Cu2MgSr (P6_3/mmc), neutral copper vacancy, 32 atoms per supercell; r²SCAN+SOC; density of states within about 0.4 eV of the Fermi level: 0.469 states/eV per atom